DFT results

Crystal, Space group, Theory, Remark, Mixing energy relative to Ca and Pb in the Fm-3m structure [meV/atom]
CaPb3, Pm-3m, PET-OMAD-S (machine-learned potential), doubtful: the cell and its end members may not have kept one structure, -368.5